{"compound": "monoclinic hafnium(IV) oxide", "space_group": "P2_1/c, #14", "system": "lanthanum at the hafnium position neighboring interstitial copper, net magnetization 0 μB (q = 0), 1 μB (q = -1), metastable geometry for q = 0", "method": "r2SCAN", "remark": "one charge is never the lowest (negative U); from an extrapolated curve; such values missed their lab check", "Franck–Condon energy E_FC in final charge state -1, from the ground-state geometry of initial charge state 0 [eV]": 0.96, "Huang–Rhys factor in charge state -1, starting from the geometry of charge state 0": 28}
{"compound": "w-aluminium nitride", "system": "calcium at the aluminum position neighboring a missing nitrogen atom, total magnetization (μB): 0 for q = 0, 1 for q = -1", "method": "HSE06", "remark": "such values missed their lab check", "Franck–Condon energy E_FC in final charge state 0, from the ground-state geometry of initial charge state -1 [eV]": 0.81, "Huang–Rhys factor in charge state 0, starting from the geometry of charge state -1": 15, "effective phonon energy at charge 0, 0/-1 configuration coordinate [meV]": 46, "Franck–Condon energy E_FC in final charge state -1, from the ground-state geometry of initial charge state 0 [eV]": 0.80, "Huang–Rhys factor in charge state -1, starting from the geometry of charge state 0": 14, "effective phonon energy at charge -1, 0/-1 configuration coordinate [meV]": 47}
{"compound": "diamond cubic Si", "space_group": "Fd-3m", "system": "Te on Si's site next to interstitial O, net spin 0 μB at charge +2 and 1 μB at charge +1", "method": "HSE06", "remark": "such values missed their lab check", "Franck–Condon energy E_FC in final charge state +2, from the ground-state geometry of initial charge state +1 [eV]": 0.04, "Huang–Rhys factor in charge state +2, starting from the geometry of charge state +1": 1.5, "effective phonon energy at charge +2, +2/+1 configuration coordinate [meV]": 24, "Franck–Condon energy E_FC in final charge state +1, from the ground-state geometry of initial charge state +2 [eV]": 0.03, "Huang–Rhys factor in charge state +1, starting from the geometry of charge state +2": 1.4, "effective phonon energy at charge +1, +2/+1 configuration coordinate [meV]": 23}
{"compound": "alpha-quartz silicon(IV) oxide", "system": "aluminum at the silicon position neighboring interstitial fluorine, total magnetization (μB): 0 for q = 0, 1 for q = -1", "method": "HSE06", "remark": "the same atoms are lower as another defect; a lower electronic state was found; such values missed their lab check", "Franck–Condon energy E_FC in final charge state 0, from the ground-state geometry of initial charge state -1 [eV]": 2.83, "Franck–Condon energy E_FC in final charge state -1, from the ground-state geometry of initial charge state 0 [eV]": 4.86}
{"compound": "4H-SiC", "space_group": "P63mc", "system": "Si on C's site next to interstitial O, on the hexagonal site of C, net spin 0 μB at charge +2 and 1 μB at charge +1, in a metastable form at charge +1", "method": "HSE06", "remark": "one charge is never the lowest (negative U); such values missed their lab check", "Franck–Condon energy E_FC in final charge state +2, from the ground-state geometry of initial charge state +1 [eV]": 1.30, "Huang–Rhys factor in charge state +2, starting from the geometry of charge state +1": 31, "effective phonon energy at charge +2, +2/+1 configuration coordinate [meV]": 40, "Franck–Condon energy E_FC in final charge state +1, from the ground-state geometry of initial charge state +2 [eV]": 0.81, "Huang–Rhys factor in charge state +1, starting from the geometry of charge state +2": 24, "effective phonon energy at charge +1, +2/+1 configuration coordinate [meV]": 31}
{"compound": "theta-aluminum(III) oxide", "space_group": "C2/m, #12", "system": "missing aluminum atom, 4-coordinate Al site, mean Al–O bond length 1.77 Å, spin-only moments 3 μB (charge +2) and 2 μB (charge +1)", "method": "HISS", "remark": "the same atoms are lower as another defect; the spin is unsure; from an extrapolated curve; such values missed their lab check", "Franck–Condon energy E_FC in final charge state +2, from the ground-state geometry of initial charge state +1 [eV]": 1.48, "Huang–Rhys factor in charge state +2, starting from the geometry of charge state +1": 25}
{"compound": "zinc-blende gallium monoarsenide", "space_group": "F-43m, #216", "system": "technetium at the gallium position, total magnetization (μB): 1 for q = +1, 0 for q = 0", "method": "r2SCAN", "remark": "such values missed their lab check", "Franck–Condon energy E_FC in final charge state +1, from the ground-state geometry of initial charge state 0 [eV]": 0.06, "Huang–Rhys factor in charge state +1, starting from the geometry of charge state 0": 2.7, "effective phonon energy at charge +1, +1/0 configuration coordinate [meV]": 20, "Franck–Condon energy E_FC in final charge state 0, from the ground-state geometry of initial charge state +1 [eV]": 0.06, "Huang–Rhys factor in charge state 0, starting from the geometry of charge state +1": 2.7, "effective phonon energy at charge 0, +1/0 configuration coordinate [meV]": 21}